Computed values

isolated slab with 6 metal-atom layers built from bulk ferroelectric Pca21 HfO$_2$ in the (011) orientation, polar axis c, with 1 × (F⁻ added on the positive face and O replaced by F on the negative face) per 37 Å² cell by r²SCAN+rVV10 (remark: not checked against measurements) -> change from the bulk in the spacing between cation layers 1 and 2 (counted from the polarization's positive face) -22.0 %, change from the bulk in the spacing between cation layers 2 and 3 (counted from the polarization's positive face) 11.1 %, change from the bulk in the spacing between cation layers 3 and 4 (counted from the polarization's positive face) -3.8 %, change from the bulk in the spacing between cation layers 4 and 5 (counted from the polarization's positive face) 5.9 %, change from the bulk in the spacing between cation layers 5 and 6 (counted from the polarization's positive face) -10.4 %
antipolar o-ZrO$_2$ (100) film (Pbca, freestanding, 6 cation layers thick), indexed on a 10.1 × 5.3 × 5.1 Å cell, with 1 NH3 taken up on each face per 27 Å² cell by r²SCAN+rVV10 (remark: not checked against measurements) -> change from the bulk in the spacing between cation layers 1 and 2 (counted from the surface, mean of both faces) -1.8 %, change from the bulk in the spacing between cation layers 2 and 3 (counted from the surface, mean of both faces) 0.2 %, change from the bulk in the spacing between cation layers 3 and 4 (counted from the surface, mean of both faces) -0.2 %